DFT results

Ag2In in Pnma, (010) surface, 8.4 Å film by optPBE-vdW (remark: doubtful) → DOS near E_F (about ±0.2 eV) 0.302 states/eV per atom
Ni2In3 in P-3m1, Sb(Ni), 1-in-12 replacement by GGA-PBEsol → DOS near E_F (about ±0.4 eV) 0.312 states/eV per atom
benitoite-type BaSi4O9, Br(O) (2-fold site), 1-in-18 replacement by optB86b-vdW → total spin moment per cell 1 Bohr magnetons, maximum local spin moment 0.191 Bohr magnetons
Li2RhGa in F-43m, neutral Rh vacancy, 32-atom cell by PBEsol+DMFT → long-time d-shell moment in the paramagnet (maximum over sites) 0.050 Bohr magnetons, largest instantaneous d-shell moment m_inst 1.099 Bohr magnetons
Be2SnSiAs4 in I-4, Mg substituting for Be (site 2 of 2), 1 in 10 by DD-RSH-CAM → calculated largest energy gap near the Fermi level 1.403 eV, calculated gap between the highest occupied and lowest unoccupied levels 1.403 eV
LiSrMgSiN3 in C2/m by GGA-PBEsol → cell volume per atom 12.3 Å³/atom
In6GaAs7 in Cm, P substituting for As (site 3 of 7), 1 in 21 by GGA-PBEsol → ΔE_sub -0.02 eV
TiIrCoGe in I-4m2, Ge(Co)^{0}, 32-atom supercell by HSE → calculated gap between the highest occupied and lowest unoccupied levels 0.000 eV
Y4Pd2Ag(10-11) slab in R-3m, slab thickness = 12.6 Å by GGA-PBEsol → E_surf 1.17 J/m2
Hf2ZrIn3(010) slab in Cmmm, slab thickness = 6.6 Å by HSE → electron work function 4.03 eV
HfAg(001) slab in P4/nmm, slab thickness = 13.1 Å by GGA-PBEsol → DOS near E_F (about ±0.2 eV) 0.920 states/eV per atom
RhCu8 in I4/mmm by r²SCAN → unit-cell edge length a 7.628 Å, unit cell dimension c 3.635 Å
AgZn2GaS4(100) slab in I-42m, slab thickness = 13.7 Å by r2SCAN+D4 (remark: doubtful: it includes the strain energy of another functional's geometry) → E_surf 0.90 J/m2
Cs2PbCl2At2 in I4/mmm by HSE → cell volume per atom 46.5 Å³/atom
MoTlOI4 in C2, freestanding sheet, thickness of 2 layers by HISS (remark: not the ground state) → calculated E_g 1.49 eV
Ti2CSb in R-3m by HLE17 → DOS near E_F (about ±0.4 eV) 0.889 states/eV per atom
Na2ThAs2(10-11) slab in P-3m1, slab thickness = 10.3 Å by r2SCAN+SOC → ionization potential 4.57 eV
KInS in Cmcm, As(S), 1-in-12 replacement by DFT-LDA (remark: doubtful: it includes the strain energy of another functional's geometry) → ΔE_sub 2.23 eV
Sc7In in Fm-3m, Lu(Sc) (next to 2 In and 10 Sc), 1-in-28 replacement by r2SCAN-L (remark: doubtful: it includes the strain energy of another functional's geometry) → ΔE_sub 0.06 eV
Ge8SSe7 in Cm, As(Se) (site 1 of 5), 1-in-14 replacement by HSE (remark: doubtful: it includes the strain energy of another functional's geometry) → ΔE_sub 1.46 eV
Zn2CdS3(110) slab in Cmc21, slab thickness = 11.7 Å by DFT-LDA → electron affinity χ 4.17 eV
Zr6NbRh5 in C2/m, Ti substituting for Zr (next to 2 Nb and 6 Rh), 1 in 12 by HSE → DOS near E_F (about ±0.4 eV) 0.570 states/eV per atom
Y6RuIn2 in P31m, Sn(In), 1-in-6 replacement by BLYP → DOS near E_F (about ±0.4 eV) 1.122 states/eV per atom
CoNi2Ga6 in P-3m1, Li(Ni), 1-in-8 replacement by PET-OMat-S (machine-learned potential) → ΔE_sub 0.81 eV
kesterite Cu2ZnSnSe4 in I-4, Ru substituting for Sn, 1 in 4 by HSE (remark: doubtful: it includes the strain energy of another functional's geometry) → ΔE_sub 1.68 eV
Cd2Zn2Se3Te in R3m, In substituting for Cd (site 1 of 2), 1 in 8 by DFT-LDA (remark: doubtful: it includes the strain energy of another functional's geometry) → ΔE_sub 0.70 eV
Ag2Se (disilver selenide) in Pnma, (100) slab, slab thickness = 10.5 Å by TM (remark: doubtful: the cells may differ in a second way, such as a distortion that only some of them made, so their differences needn't come from the stated change) → ionization potential 5.32 eV
K2As3 in Fmmm by M08-HX → calculated largest energy gap near the Fermi level 2.317 eV, calculated gap between the highest occupied and lowest unoccupied levels 2.317 eV
Ga5NP3As(11-20) slab in R3m, slab thickness = 7.5 Å by DFT-LDA (remark: doubtful: it includes the strain energy of another functional's geometry) → E_surf 0.71 J/m2
NbCrB8 in C2/m by HSE → formation energy -0.05 eV atom⁻¹
TaRu2In in P4/mmm, Zn substituting for In, 1 in 8 by r²SCAN → calculated gap between the highest occupied and lowest unoccupied levels 0.000 eV
Zr6NO in P-31c, B(O), 1-in-4 replacement by r²SCAN → DOS near E_F (about ±0.4 eV) 0.697 states/eV per atom